First-principles data

According to r2SCAN+rVV10, the reaction N(surface) + 3 HF(g) → 3 F(surface) + NH3(g) on reconstructed clean β-Si₃N₄(0001) surface after replacement of 0.7 N atoms per nm² with 3 F each (1.50 nm² surface cell) (remark: not checked against measurements; a rebuilt layer, which a real surface needn't reach; its edge-sharing tetrahedra may be unusually reactive) has a mean reaction energy (from zero up to this coverage) of -8.34 eV. At the ωB97X-D3(BJ) level, the vapor-phase conversion of WCl₅ to W(CH₃CH(CH₃)O)Cl₄ by protonolysis with CH₃CH(CH₃)OH (byproduct HCl) shows an activation entropy at 298 K and 1 bar (from separated reactants, doublet path) of -179.1 J/(mol K) and a zero-point contribution to the activation enthalpy (from separated reactants, doublet path) of -9.7 kJ/mol. According to HSE06 ΔSCF on r2SCAN+rVV10 geometries, fluorinated β-Ga2O3(010), with 2.9 terminal F and 8.7 bridging F per nm² (remark: its lab check passed, but had no case like this; the surface is metastable, as it has a lower form) has a core-level O 1s binding energy (interior line, about 5 Å deep, from the vacuum level, calibrated to one measured line) of 537.91 eV. At the ωB97M-V//ωB97X-D3(BJ) level, gaseous GaCl(NH2)2 (name: diamidochlorogallium) shows a Ga 4s share of the extra electron's orbital in the relaxed anion of 29 %, a Ga 4p share of the extra electron's orbital in the relaxed anion of 28 %, a N 2p share of the extra electron's orbital in the relaxed anion of 18 %, a Cl 3p share of the extra electron's orbital in the relaxed anion of 8 %, a share of the extra electron's orbital in the relaxed anion that lies outside the free atoms' occupied shells of 11 % and a root-mean-square radius of the extra electron's orbital in the relaxed anion of 2.1 Å. According to r2SCAN, an In atom (bonded to 5 O; 3.74 Å from the defect) at an O vacancy (charge +2; the missing O was bonded to 1 In, 1 Ga and 2 Zn; nearest metals Zn at 2.3 Å, In at 2.7 Å, Zn at 2.7 Å, Ga at 2.9 Å and Ga at 3.3 Å) in In-Ga-Zn oxide (amorphous, 3:1:2 metal atomic ratio) (remark: such values missed their lab check, which had only other elements; a learned potential made the glass) has a quadrupole coupling C_Q of ¹¹⁵In of 242 MHz and a field-gradient asymmetry η of 0.57. At the r2SCAN+rVV10 level, a gain peak (mostly the bend of OH bonded to Hf and Si) in the infrared difference spectrum (after less before, reacting groups only, field normal to the surface, 20 cm-1 line width) of the step O-H* + HfCl4 → O-HfCl3* + HCl on hydroxylated α-cristobalite SiO₂(101) (single silanols, 4.9 OH/nm²) (cell area 1.6 nm²) (remark: such values missed their lab check in r2SCAN+rVV10; the product may have lower forms) shows a harmonic wavenumber of 1136 cm-1. According to rev-vdW-DF2, the reaction CH3CHCH2* → CH2CHCH2* + H* on Mo(111) has a C-H distance in the transition state (breaking bond) of 1.50 Å, a magnitude of the transition state's imaginary frequency (rigid slab) of 910 cm-1, a net Bader charge on the adsorbate in the transition state of -0.85 e and a zero-point correction to the forward barrier of -0.13 eV. At the ωB97M-V//ωB97X-D3(BJ) level, the gas-phase dissociative ionization e⁻ + ZnMe(O2CH) → Zn(O2CH) + CH3⁺ + 2 e⁻ (remark: not checked against measurements) shows a thermochemical threshold energy at 0 K of 12.90 eV. According to r2SCAN, an O atom (neighbours Ga at 1.86 Å (which has 4 O), In at 2.15 Å (6 O), In at 2.35 Å (6 O), In at 2.45 Å (6 O)) in a-InGaZnO₄ model prepared by cooling at 270 K/ps (pristine, quenched model 1) (remark: not checked against measurements; a learned potential made the glass) has an initial-state O 1s binding-energy shift (relative to its element's mean in the defect-free film) of 0.21 eV. At the TASK level, a near-interface W_In defect in a-Al₂O₃/In₂O₃(001) (bixbyite) (located in bixbyite-type In₂O₃ at a distance of 0.9 Å from interface 1) (remark: one site in one model; the same calculation in HSE06 missed its lab check) shows a transition level above valence band of bixbyite In2O3 (+3/+2) of 2.04 eV. According to r2SCAN+rVV10, wurtzite-type GaN with strontium substituted on 4.17% and silicon on 4.17% of the cation sites (zero stress, one Ga₄₄Sr₂Si₂N₄₈ special quasirandom structure (SQS)) has a mean Bader charge of Ga of 1.66 e, a mean Bader charge of Sr of 1.44 e, a mean Bader charge of Si of 3.14 e and a mean Bader charge of N of -1.71 e. According to transition-state theory on r2SCAN+rVV10, the reaction [C6H5S]* + Hf(NMe2)4 → NMe2* + [C6H5S]Hf(NMe2)3 (Hf(NMe2)4 = tetrakis(dimethylamido)hafnium) at a full inhibitor layer of benzenethiol (bound by PhSH → C6H5S* + ½ H2; 5.4 per nm²) on bare Cu(111) (1.48 nm² cell, gas at 10 Pa) (remark: not checked against measurements; a lower path may exist; an inhibitor lifts off the surface, over an unknown barrier; from a constrained structure, not a true saddle; with estimated vibrations) has a Arrhenius activation energy of the reaction from the adsorbed state (250 °C) of 10.52 eV, a log10 of the prefactor of the reaction from the adsorbed state in s⁻¹ (250 °C) of 9.9, a log10 of the rate constant of the reaction from the adsorbed state in s⁻¹ (250 °C) of -91.5 and a log10 of the reaction probability per collision (250 °C) of -105.4. According to r2SCAN (VASP), Si_Al at the (111) CTB in aluminum [Fm-3m, #225] (ΔE = E(site) − E(bulk site)) (remark: not checked against measurements) has a site energy (0.0 Å from the fault's middle, in hexagonal stacking) of -0.047 eV, a site energy (2.3 Å from the fault's middle, in cubic stacking) of 0.000 eV, a site energy (4.6 Å from the fault's middle, in cubic stacking) of -0.009 eV and a site energy (6.9 Å from the fault's middle, in cubic stacking) of -0.006 eV. At the RPBE on rescaled rev-vdW-DF2 geometries level, Si-terminated C54-TiSi₂(111) with one Ti atom 1.0 Å below the surface replaced by Ag (lattice parameters a < b < c) (remark: the same calculation in rev-vdW-DF2 missed its lab check on pure metals; the clean surface is partly reconstructed) shows a substitution energy (Ag taken from solid Ag, Ti returned to solid Ti) of 2.23 eV and a segregation energy (from the like site 4.7 Å deep, negative if this site is favored) of -1.18 eV. At the HSE06 ΔSCF on r2SCAN+rVV10 geometries level, an F atom (in C2H6FSi; bonded to Si, and to Al of the surface) of reacted SiMe3F (split into C2H6FSi (on Al and O) and CH3 (on Al)) on clean α-Al₂O₃(0001) slab (θ = 0.73 nm⁻²) (remark: not checked against measurements; other products may be lower) shows a core-level F 1s binding-energy shift (relative to F bonded to Si in gaseous SiMe3F) of 0.89 eV. At the rev-vdW-DF2//r2SCAN+rVV10 level, the reaction Y* + 3 F* + 2 Hacac(g) → Y vacancy + YF(acac)2(g) + 2 HF(g) at a top Y atom (originally bonded to 3 O and 3 F) on fluorinated bixbyite Y2O3(111), with 3.1 F per nm² (1.94 nm² cell) (remark: r2SCAN+rVV10 missed its lab check on which materials etch) shows an overall reaction energy per atom removed of 6.82 eV. According to ωB97X-D3(BJ), gaseous RuOF3⁺ (triplet, cation of: trifluorooxoruthenium) has a zero-point energy of 0.279 eV, a lowest harmonic wavenumber of 130 cm-1 and a highest harmonic wavenumber of 1116 cm-1. At the B2GP-PLYP-D3(BJ)//ωB97X-D3(BJ) level, the gas-phase dissociative ionization e⁻ + SiCpF2 → SiF2 + Cp⁺ + 2 e⁻ (remark: not checked against measurements) shows a thermochemical threshold energy at 0 K of 9.28 eV. At the PBEsol level, Al substituting for Si at the Σ5 (310)[001] symmetric tilt grain boundary in fluorite CoSi2 (GB solute coverage = 1.12 atoms nm⁻²) (remark: not checked against measurements; a lower structure may exist) shows a segregation energy from the same sort of site in bulk CoSi2 (negative if bound) (most stable site) of -0.57 eV. At the optB88-vdW//rev-vdW-DF2 level, the reaction Ru(C6H6)(chd)* → Ru(cyclo[CCHCHCHCHCH])(chd)* + H* on Ru(0001) (chd: 1,3-cyclohexadiene) (remark: the same calculation in rev-vdW-DF2 missed its lab check) shows an activation barrier from the adsorbed reactant of 0.68 eV and an energy of the transition state relative to the gas-phase reactant of -0.97 eV. According to PBE0-D3(BJ)/SMD//B3LYP-D4, aqueous hydrolysis of the silicon–nitrogen bond by H2O in silicon nitride modeled as the Si(NH₂)(OH)₂-NH₂ cluster (3 further explicit waters, in pure water, a second alternative to the lowest path found, associative path) (remark: this method missed its lab check; ωB97M-V's Si-N barriers are far below those from measured etch rates) has a Gibbs energy barrier at 25 °C (largest rise from the reactants or any minimum reached first) of 52.4 kJ/mol. At the r2SCAN+rVV10 level, a free-standing (001) film of 6 cation layers cut from polar orthorhombic (Pca21) HfO2 (polar axis c, with 2 × (F⁻ added on the positive face and O replaced by F on the negative face) per 26 Å² cell, faces named by its polarization as cut) (remark: not checked against measurements; the film left that phase as it relaxed, and what it became depends on the search) shows an effective coordination number in cation layer 1 (counted from the polarization's positive face) of 6.0, an effective coordination number in cation layer 2 (counted from the polarization's positive face) of 6.7, an effective coordination number in cation layer 3 (counted from the polarization's positive face) of 6.8, an effective coordination number in cation layer 4 (counted from the polarization's positive face) of 6.8, an effective coordination number in cation layer 5 (counted from the polarization's positive face) of 6.7 and an effective coordination number in cation layer 6 (counted from the polarization's positive face) of 6.0. At the PBE0-D3(BJ) level, gaseous Cu(nacnac)(PH3) (nacnac: N,N'-dimethyl-2,4-pentanediiminato) shows a dipole moment of 1.86 D, a HOMO energy of -4.96 eV, a calculated HOMO-LUMO gap of 4.53 eV, a zero-point energy of 579.3 kJ/mol, a standard entropy at 298 K of 521 J/(mol K) and a harmonic wavenumber of the strongest infrared band of 1538 cm-1. At the r2SCAN level, a substitutional nitrogen impurity (N_O) in an amorphous oxide of Ga and Zn in the atomic ratio 1:5 (O site originally coordinated by four Zn atoms at 1.89, 1.94, 1.96 and 2.19 Å) (remark: a learned potential made the glass; not checked against measurements, and a related check on crystals missed; a single hole may be bound too weakly; one site in one model) shows a transition level below conduction band (+1/0) of 0.82 eV, a transition level below conduction band (0/-1) of 0.45 eV, a transition level above valence band (+1/0) of 0.56 eV and a transition level above valence band (0/-1) of 0.93 eV.